First-principles data

adsorbate-free Ni(111) surface, ordered monolayer of the amine C6H7N (R-NH2 → RNH2*, R = phenyl), 4.81 molecules/nm², 2 per cell
functional: r2SCAN+rVV10 on rev-vdW-DF2 geometries
remark: not checked against measurements; uncertain by about 0.2 μB
adsorbate-induced shift in the spin moment of the FM slab: -0.5 μB per molecule